crystal  symmetry  system  theory  hole conductivity effective mass (HSE06 bands) [m₀]
ZnBeTe2  I-42d  carriers: holes  a thermal average over PBEsol's bands (fitted to HSE06's, with spin-orbit coupling)  0.440